First-principles data

- AlAg2BS4 in I-4, +1.5% equibiaxial strain in (001): DFT-HSE06 computed bandgap energy 3.22 eV